Calculated properties

According to transition-state theory on optB88-vdW//r²SCAN+rVV10, the reaction HfCp2Cl2 → Hf(C5H5)2Cl* + Cl* (HfCp2Cl2 = dichlorobis(cyclopentadienyl)hafnium) on Cu2O(100) with 5.6 bridging OH/nm² (model of native copper oxide) (1.43 nm² cell, gas at 10 Pa) (remark: r2SCAN+rVV10 missed its lab check on sticking probabilities; the product can fall back, so it assumes a further step that takes 1 s; with estimated vibrations) has a log10 of the net rate per site in s⁻¹, ignoring competing reactions (150 °C) of -0.4, a log10 of the net rate per site in s⁻¹, ignoring competing reactions (250 °C) of -3.2, a log10 of the net rate per site in s⁻¹, ignoring competing reactions (350 °C) of -5.1 and a log10 of the net rate per site in s⁻¹, ignoring competing reactions (450 °C) of -6.4.